Q: What does r²SCAN give for bulk ZnO (P63mc) in which phosphorus occupies 6.25% of the zinc positions (impurity density 2.6×10²¹ cm⁻³) (dopants neutral and periodically arranged, cell fixed at undoped r2SCAN, Wyckoff site symmetry m, no SOC) (remark: the same calculation in HSE06 missed its lab check)?
A: The optical effective mass of the electrons is 0.667 m_e and the unscreened plasma energy is 2.34 eV.

Task: estimate the binary-encounter-Bethe (BEB) theory on Hartree-Fock orbitals with an ωB97M-V threshold result for gaseous La(SiMe3)Cl2 (name: dichloro(trimethylsilyl)lanthanum) (remark: not checked against measurements).
Answer: electron-impact ionization rate coefficient (Maxwellian electrons, kT = 2 eV) 1.1e-15 m³/s, electron-impact ionization rate coefficient (Maxwellian electrons, kT = 3 eV) 6.7e-15 m³/s, electron-impact ionization rate coefficient (Maxwellian electrons, kT = 5 eV) 3.8e-14 m³/s and electron-impact ionization rate coefficient (Maxwellian electrons, kT = 10 eV) 1.8e-13 m³/s

Task: estimate the r2SCAN with half a core hole result for an O atom (neighbours Ga at 1.90 Å (which has 4 O), Ga at 1.93 Å (5 O), In at 2.06 Å (4 O); 2.32 Å from the defect) at an O vacancy (charge +2; the missing O was bonded to 1 In, 1 Ga and 1 Zn; nearest metals Ga at 2.1 Å, In at 2.4 Å, Zn at 2.4 Å, Zn at 2.8 Å and In at 3.2 Å) in low-density amorphous InGaZnO<sub>4</sub> (5.24 g/cm³) (remark: such values missed their lab check; a learned potential made the glass).
Answer: shift of the onset of the O K-edge absorption (relative to the same atom without the defect) -0.73 eV and shift of the centroid of the O K-edge absorption (relative to the same atom without the defect) -0.56 eV

Q: What does PW6B95-D3(BJ)//ωB97X-D3(BJ) give for the product complex of the gas-phase protolysis NiCp(NO) + CH3OH → Ni(CH3O)(NO) + CpH (singlet) (remark: not checked against measurements; spin-contaminated)?
A: The enthalpy at 298 K relative to the separated reactants is 93.8 kJ/mol.

Task: estimate the rev-vdW-DF2 result for SiH2I2 adsorbed on Si-terminated MnP-type RhSi(011) (axes b < a < c) precovered with 4.4 CH2CHCH2 per nm² (A = 1.58 nm²) (remark: this method missed its lab check on clean surfaces; an adsorbed state may be short-lived; it may split as it lands; it binds differently on the clean surface).
Answer: change in adsorption energy from the clean surface (positive if weaker) 0.29 eV

Q: What does PBEsol give for a Ba atom occupying a Zn lattice site (Ba<sub>Zn</sub>) in wurtzite zinc(II) oxide (neutral charge state)?
A: The on-site force constant of Ba (softest direction) is 10.5 eV/Å², the on-site force constant of Ba (intermediate direction) is 10.8 eV/Å² and the on-site force constant of Ba (stiffest direction) is 10.8 eV/Å².

Q: What does RPBE//rev-vdW-DF2 give for HI adsorbed on Al/Ni-terminated NiAl(110) precovered with 7.5 I per nm² (0.94 nm² cell) (remark: the same calculation in rev-vdW-DF2 missed its lab check on clean surfaces)?
A: The adsorption energy (negative if bound) is 0.02 eV.

Q: What does a mean-field microkinetic model on rev-vdW-DF2 (worse than guessing on published processes) give for plasma-free ALD of Pt metal on Pt(111) by successive pulses of Pt(CH<sub>3</sub>)<sub>2</sub>(CO)<sub>2</sub>, O<sub>3</sub> and H<sub>2</sub> (doses: 10 Pa for 2 s then 100 Pa for 10 s then 100 Pa for 10 s, with 5 s purges) (remark: this model missed its lab check; the model has no sink for the precursor's carbon, so any that stays limits growth; no sign that the precursor is stable; saturation is unsure, as dense layers rebuild the surface; the precursor may go on decomposing, so the real window may end far lower; the film may be impure)?
A: The highest temperature of the ALD window (scanned from 50 to 400 °C) is 400 °C.

Task: estimate the PBEsol ΔSCF on r2SCAN+rVV10 geometries result for a Ti atom (bonded to 4 O) of intact adsorbed Ti(OiPr)4 on pristine Mo(110) (adsorbate coverage of 0.65 per nm²) (remark: its lab check passed, but had no case like this; its calibration, in a metal, may not carry over; less sure for a transition metal in a compound).
Answer: core-level Ti 2p3/2 binding energy (from the Fermi level, calibrated to one measured line) 455.40 eV

Q: What does LAK on r2SCAN geometries give for an O atom (bonded to 1 In, 1 Ga and 1 Zn; 3.99 Å from the defect) at interstitial H (charge -1; as H on metal; nearest metals Zn at 1.6 Å, Zn at 1.9 Å, In at 2.0 Å, Zn at 2.2 Å and In at 3.4 Å) in amorphous In-Ga-Zn oxide (In:Ga:Zn = 5:1:6) (remark: such values missed their lab check; a learned potential made the glass; usually not the lowest form at this charge)?
A: The quadrupole coupling C_Q of ¹⁷O is 3.96 MHz.

Task: estimate the HSE06 result for an O vacancy with added H and F near the interface of Al2O3 on GaN(0001) (0.8 Å into amorphous Al<sub>2</sub>O<sub>3</sub> from interface 1 (Ga face, (0001), of GaN)) (remark: one site in one model).
Answer: net spin moment (charge state 0) 0.00 μB

Q: What does r2SCAN molecular dynamics give for the recoil ejection of H from the surface of hydroxylated m-ZrO<sub>2</sub> (001) bearing 7.5 bridge-bonded OH groups per nm² (single trajectory, topmost H bonded to 1 surface O atom and given 6.695 eV of kinetic energy along the outward normal, 1.07 nm² supercell, T = 0 K)?
A: The force pulling the H back (at 1.56 fs) is 5.02 eV/Å, the force pulling the H back (at 3.48 fs) is 4.85 eV/Å, the force pulling the H back (at 6.55 fs) is 1.74 eV/Å, the force pulling the H back (at 11.37 fs) is 0.13 eV/Å and the force pulling the H back (at 16.3 fs) is 0.05 eV/Å.